formula  symmetry  case  functional  remark  result
Cs2TaNiS4 (cesium tantalum nickel sulfide)  Fddd  -  r2SCAN+rVV10  -  hole effective mass along [100] 4.0 mₑ; hole mass along the b-axis 22 mₑ
Tl2HgUI6  P1  -  r2SCAN+U  -  m*_DOS (electrons) 12 mₑ; N_C (300 K) 1.1e+21 cm⁻³; splitting between the lowest CB and the next like-spin CB 0.27 eV; separation between the spin-up and spin-down conduction band minima 1.11 eV; effective hole mass 4.4 mₑ; hole density-of-states effective mass 4.4 mₑ
Na2AgPdF6 (sodium silver palladium fluoride)  P1  -  r²SCAN  -  minimum palladium–fluorine bond distance d_min 1.98 Å; minimum sodium–fluorine bond distance d_min 2.22 Å; minimum silver–fluorine bond distance d_min 2.24 Å
intermetallic Pt5Zn2Sn  Pbam  -  r²SCAN  -  minimum platinum–zinc bond distance d_min 2.62 Å; minimum platinum–tin bond distance d_min 2.68 Å
Y4Al4O11 (yttrium aluminum oxide)  Pm  -  r²SCAN  -  volume per atom 11 Å^3/atom
Sc2ZrO (scandium zirconium oxide)  Cmmm  -  r²SCAN  -  bandwidth of hyperbolic dispersion 0.00 eV; mean imaginary part of the interband dielectric function from 800 to 2500 nm 33
intermetallic Hf2ZrCo  Pnma  -  r²SCAN  -  N(E_F) including spin-orbit coupling 1.20 per eV per atom; cohesive energy E_c including the spin-orbit interaction 5.71 eV per atom
SrAu6Ge2 (strontium gold germanide)  C2/m  -  r²SCAN  -  absorptive part of the interband relative permittivity at 0.5 eV 68; absorptive part of the interband relative permittivity at 0.75 eV 45; absorptive part of the interband relative permittivity at 1 eV 34; absorptive part of the interband relative permittivity at 1.25 eV 31; absorptive part of the interband relative permittivity at 1.5 eV 24; absorptive part of the interband relative permittivity at 2 eV 18
CePt2Zn  P63/mmc  -  r²SCAN  -  mean Bader atomic volume of cerium 19.2 Å³; mean Bader atomic volume of platinum 22.6 Å³; mean Bader atomic volume of zinc 13.6 Å³
Na2BeSe2 (sodium beryllium selenide)  Ibam  -  r²SCAN  -  E(VB) − E(VB−1) 0.16 eV
intermetallic LaPd4Sn12  Im-3  -  r²SCAN  -  Re(ε) at 633 nm -7.7; imaginary part of the dielectric function at 633 nm 32
Bi3SnS6 (bismuth tin sulfide)  P2_1/m  119Sn Mössbauer spectroscopy  r2SCAN+rVV10  -  δ_IS (Sn, rel. to CaSnO3 or SnO2) 2.59 mm/s; Sn quadrupole splitting -0.28 mm/s; principal EFG component V_zz at the Sn site 3.28 ×10²¹ V/m²; (V_xx − V_yy)/V_zz at the Sn site 0.45
RbRh(SeO4)2  R-3  -  r²SCAN  -  E(VB) − E(VB−1) 0.31 eV
antiperovskite MgCo3C  Pm-3m  -  r²SCAN  metallic, and in good metals electrons carry most of the heat  ratio of bulk to shear moduli (K/G) 1.70; longitudinal sound velocity 7.01 km s⁻¹; shear wave velocity 4.03 km s⁻¹; average speed of sound 4.47 km s⁻¹; Debye characteristic temperature 604 K; minimum lattice contribution to the thermal conductivity 1.7 W/m·K
AuGaTe2 (gold gallium telluride)  P1  -  r2SCAN+rVV10  -  principal EFG component V_zz at the Ga site 11.3 ×10²¹ V/m²; (V_xx − V_yy)/V_zz at the Ga site 0.15; magnitude of e²qQ/h at the Ga site 46.8 MHz; highest nuclear quadrupole resonance frequency of gallium 23.5 MHz
Rb3Np3SnSe8 (rubidium neptunium tin selenide)  P2/m  -  r2SCAN+rVV10  -  spontaneous magnetization 0.26 T; degree of spin polarisation at the Fermi energy 86 %
MoP3O9 (molybdenum(III) metaphosphate)  Cc  -  r2SCAN+U  -  mean atoms-in-molecules (AIM) charge on Mo 2.18 e; mean atoms-in-molecules (AIM) charge on P 3.91 e; mean atoms-in-molecules (AIM) charge on O -1.54 e
KMnTe2  I-4m2  -  r2SCAN+rVV10  -  450 nm reflectance 21 %; 550 nm reflectance 14 %; 633 nm reflectance 6 %; 650 nm reflectance 5 %
Mg2Co3Ge (magnesium cobalt germanide)  P6_3/mmc  -  r2SCAN with spin–orbit coupling  -  MAE density 1.67 MJ/m³; MAE 0.29 meV per magnetic atom
Ba3YFe2O9 (barium yttrium iron oxide)  P3m1  -  r2SCAN+U  -  ratio of bulk to shear moduli (K/G) 2.00; longitudinal sound velocity 5.76 km s⁻¹; shear wave velocity 3.16 km s⁻¹; average speed of sound 3.52 km s⁻¹; Debye characteristic temperature 434 K; minimum lattice contribution to the thermal conductivity 1.2 W/m·K
KTP-type KSnO(AsO4)  -  -  r2SCAN with spin–orbit coupling  -  valence-band spin splitting 0.00 meV; spin splitting of the conduction band 0.00 meV
BaAg2SnGe (barium silver tin germanide)  P4/nmm  -  r²SCAN  -  principal EFG component V_zz at the Ge site 2.06 ×10²¹ V/m²; (V_xx − V_yy)/V_zz at the Ge site 0.00; magnitude of e²qQ/h at the Ge site 9.78 MHz; highest nuclear quadrupole resonance frequency of germanium 1.63 MHz
intermetallic Nb2CoZn3  P6_3/mmc  -  r²SCAN  -  450 nm reflectance 53 %; 550 nm reflectance 56 %; 633 nm reflectance 55 %; 650 nm reflectance 55 %
Na2Ba6Mn2Ru2O17  P63/mmc  -  r2SCAN+U  -  net magnetic moment μ 0.0 μ_B/atom
CsCu2Sc3Te6 (cesium copper scandium telluride)  C2/m  -  r2SCAN+rVV10  -  mean atoms-in-molecules (AIM) charge on Cs 0.80 e; mean atoms-in-molecules (AIM) charge on Cu 0.14 e; mean atoms-in-molecules (AIM) charge on Sc 1.68 e; mean atoms-in-molecules (AIM) charge on Te -1.02 e
RbMnZrSe3  Cmcm  -  r2SCAN+rVV10  -  minimum manganese–selenium bond distance d_min 2.45 Å; minimum zirconium–selenium bond distance d_min 2.75 Å; minimum rubidium–selenium bond distance d_min 3.40 Å
BaSr2WO6 (barium strontium tungsten oxide)  P2_1/c  -  r²SCAN  -  ∂E_g/∂p 11.5 meV/GPa; calculated hydrostatic deformation potential of the gap (dE_g/dlnV) -1.14 eV; calculated volume deformation potential of the minimum direct band gap -2.24 eV; hydrostatic bulk modulus 99.3 GPa
Cu6Au5Ge (copper gold germanide)  Immm  -  r²SCAN  -  volume per atom 14 Å^3/atom
ordered Ni5Ga1.5Al1.5  Pm  -  r²SCAN  -  mean Bader atomic volume of nickel 13.1 Å³; mean Bader atomic volume of gallium 11.8 Å³; mean Bader atomic volume of aluminum 5.4 Å³
Sr4MgIn  P4/mmm  -  r²SCAN  -  absorptive part of the interband relative permittivity at 0.5 eV 76; absorptive part of the interband relative permittivity at 0.75 eV 39; absorptive part of the interband relative permittivity at 1 eV 29; absorptive part of the interband relative permittivity at 1.25 eV 18; absorptive part of the interband relative permittivity at 1.5 eV 12; absorptive part of the interband relative permittivity at 2 eV 5.5
KTi2F7 (potassium titanium fluoride)  P2/m  -  r2SCAN+U  -  ratio of bulk to shear moduli (K/G) 2.18; longitudinal sound velocity 6.39 km s⁻¹; shear wave velocity 3.41 km s⁻¹; average speed of sound 3.81 km s⁻¹; Debye characteristic temperature 479 K; minimum lattice contribution to the thermal conductivity 1.3 W/m·K
Cr3GaC (chromium gallium carbide)  Pm-3m  -  r²SCAN  -  bulk modulus 144 GPa